Q: What does DFT (r2SCAN) give for an O vacancy holding one H in amorphous In-Ge oxide (In:Ge = 5:1) (charge 0, with H bonded to In at 1.74 Å, and 2.45 Å from the nearest O) (remark: a learned potential made the glass)?
A: The Bader atomic charge of H is -0.37 e.